First-principles data

Ta3Si5C8 [Pm], neutral V_Ta center (site 2 of 3), 32-atom cell
functional: r2SCAN
average outward relaxation of the first-neighbor shell around the defect: 0.073 angstrom
maximum host-atom displacement: 0.272 angstrom

Mg2HfZrRh4 [P4/mmm], Ta substituting for Hf, 1 in 4
functional: optB88-vdW
density of electronic states g(E) within roughly 0.4 eV on either side of the Fermi level: 0.398 states/eV per atom

CaPbSn2O6 [P4/mmm]
functional: HSE06@PBE
computed Eg: 3.39 eV

A15 Ti3Au, Pb_Au center, 1 in 8
functional: r2SCAN
density of electronic states g(E) within roughly 0.4 eV on either side of the Fermi level: 0.956 states/eV per atom

AlGaIn6N6As2 [Cm]
functional: vdW-DF-cx
remark: doubtful: it includes the strain energy of another functional's geometry
enthalpy of mixing ΔH_mix from the Pm end members AlIn3N3As and GaIn3N3As: -0.227 meV atom⁻¹

Ba3Sc2Bi4 [C2/m], neutral V_Ba center (3-fold site), 27-atom cell, from the pure elements
functional: r2SCAN
remark: doubtful
formation energy E_f: 4.04 eV

M'-type GdTaO4(0 1 0) surface, 10.9 Å film
functional: PBEsol
average nearest-neighbor distance ⟨dNN⟩: 1.961 angstrom
distance between the top and bottom atomic planes of the slab: 10.04 angstrom
shortest interatomic distance: 1.838 angstrom

Cu2WO4 [P-1], Be_Cu center (site 1 of 5), 1 in 8
functional: r2SCAN
a: 5.683 angstrom
lattice constant b: 7.889 angstrom
c-axis length: 8.201 angstrom
average nearest-neighbor distance at the 2-coordinate dopant site: 1.572 angstrom
relative change in mean atomic volume: -1.212 %

LaGa2Si2 [P-3m1]
functional: r2SCAN+SOC
atomic volume: 21.8 Å^3/atom

PbO2 [Pnma], (100) surface, 8.1 Å film
functional: HSEsol+SOC
computed smallest direct gap: 1.053 eV

ordered Sn0.375Si0.625 [P3m1], neutral V_Sn center (next to 1 Si and 3 Sn), 32-atom cell
functional: r2SCAN
density of electronic states g(E) within roughly 0.4 eV on either side of the Fermi level: 0.228 states/eV per atom

CdHg4Se3STe [C2221]
functional: r2SCAN
mean interatomic distance between sulfur and its 4 nearest neighbouring atoms: 2.589 angstrom